Simulation summary

According to DFT (r2SCAN), RbPt₄P (P3m1) has a theoretical electronic band gap of 0.00 eV.

At the DFT (r2SCAN) level, Tl2RaTe4 (P4/nbm) shows a net spin moment of 0.00 μB/atom.